Simulation summary

At the rVV10 level, NOF (P2₁2₁2₁) (pressure: 3 GPa) (remark: doubtful: the cells may differ in a second way, such as a distortion that only some of them made, so their differences needn't come from the stated change) shows an average nearest-neighbor distance ⟨dNN⟩ of 1.399 angstrom, a shortest F–neighbor distance in the first coordination shell of 1.984 angstrom and a maximum first-shell F–neighbour separation r_max of 1.984 angstrom.